Simulation summary

Al(CH3CH(CH2)CH3)2(acac) adsorbed on Al-terminated NiAl(100), acac: acetylacetonate
functional: detailed balance with unit sticking on r²SCAN+rVV10//rev-vdW-DF2
remark: the same calculation in rev-vdW-DF2 missed its lab check on binding energies
log10 of the desorption rate constant in s⁻¹ at 200 °C: -19.1
log10 of the desorption rate constant in s⁻¹ at 300 °C: -12.0
log10 of the desorption rate constant in s⁻¹ at 400 °C: -7.1